baddeleyite-type hafnium dioxide, defect pair of a lutetium substitutional on hafnium and a zirconium substitutional on hafnium, charge +1, spin 1, about C1 symmetry, nucleus: O with 2 Hf at 2.04 to 2.09 Å and 1 Lu at 2.13 Å, 2.84 Å from the atom with the most spin by r²SCAN on HSE06 geometries (remark: in a test radical the isotropic part was over 25% off the all-electron value) → isotropic ¹⁷O hyperfine coupling a -7.22 MHz, axial ¹⁷O hyperfine coupling b (A∥ = a + 2b) -4.15 MHz
corundum (aluminium oxide), defect pair of a chlorine substitutional on oxygen and a hafnium substitutional on aluminum, charge +1, spin 1/2, about C1 symmetry, nucleus: O with 3 Al at 1.85 to 2.05 Å and 1 Hf at 2.18 Å, 2.18 Å from the atom with the most spin by PBEsol on HSE06 geometries → isotropic ¹⁷O hyperfine coupling a -4.55 MHz, axial ¹⁷O hyperfine coupling b (A∥ = a + 2b) -3.80 MHz, quadrupole coupling eQVzz/h of ¹⁷O 2.12 MHz, net spin on the atom (in its Voronoi cell) 0.045 electrons
monoclinic zirconium oxide, defect pair of an yttrium substitutional on zirconium and the oxygen vacancy, charge 0, spin 1/2, on the O site with 3 Zr at a mean 2.09 Å, about C1 symmetry, nucleus: O with 3 Zr at 2.05 to 2.20 Å, 3.77 Å from the atom with the most spin by r²SCAN on HSE06 geometries (remark: in a test radical the isotropic part was over 25% off the all-electron value) → isotropic ¹⁷O hyperfine coupling a -6.59 MHz, axial ¹⁷O hyperfine coupling b (A∥ = a + 2b) -1.70 MHz